1. Zn<sub>2</sub>BeO<sub>3</sub> (Imm2): r2SCAN meta-GGA volume per atom 9.9 A^3/atom
2. MgNi<sub>8</sub>Zn<sub>11</sub>Ge<sub>4</sub> (Imm2): r2SCAN+rVV10 shear modulus μ 56 GPa, tensile modulus 148 GPa
3. LaCoGe (P4/nmm): r2SCAN meta-GGA maximum local magnetic moment 1.47 μB, spontaneous magnetization 0.00 T, magnitude of the spin polarization at the Fermi level 0.00 %, energy of the lowest non-ferromagnetic order relative to the ferromagnetic state -40 meV per magnetic atom
4. Ag<sub>6</sub>As<sub>4</sub>O<sub>13</sub>F (Cm), (11-1) face, slab: large: RPBE (remark: relaxed again to a c axis 11% longer than its try's) *OH adsorption energy ΔE from RPBE 1.77 eV, *OOH adsorption energy ΔE from RPBE 4.59 eV, difference in adsorption energies ΔΔE_ads(OH − OOH) at the RPBE level -2.83 eV
5. KSc<sub>2</sub>Ta<sub>3</sub>N<sub>6</sub> (P-6m2): r2SCAN meta-GGA density ρ 8.98 g/cm^3, E<sub>hull</sub> (compound itself excluded from the hull) 120 meV per atom, atomisation energy per atom 6.62 eV/atom, total density of states (TDOS) at E<sub>F</sub> 0.33 per eV per atom
6. KAg<sub>2</sub>VS<sub>4</sub> (I-42m), (100) face: r2SCAN meta-GGA γ<sub>surf</sub> 0.22 J/m^2
7. Ca9Bi2Te6 (P21/c): r2SCAN+rVV10 formation enthalpy -1.64 eV/atom
8. ordered OsGe<sub>0.25</sub>Si<sub>1.75</sub> (Cc): r2SCAN meta-GGA formation enthalpy -0.40 eV/atom
9. Zr<sub>2</sub>Co<sub>5</sub>GeB<sub>2</sub> (P4/mbm): r2SCAN meta-GGA net magnetization 0.00 Bohr magnetons per atom
10. KNbTe<sub>2</sub> (P6<sub>3</sub>/mmc): r2SCAN+rVV10 density ρ 5.77 g/cm^3, E<sub>hull</sub> (compound itself excluded from the hull) 29 meV per atom, atomisation energy per atom 3.97 eV/atom
11. VCo<sub>2</sub> (P4<sub>2</sub>/mnm): r2SCAN meta-GGA calculated bandgap 0.00 eV
12. HfTe<sub>2</sub> (P6<sub>3</sub>mc): r2SCAN+D4 barrier height for layer gliding 1.05 meV Å⁻², interlayer sliding barrier (at the harder gap if there are two) 1.05 meV Å⁻²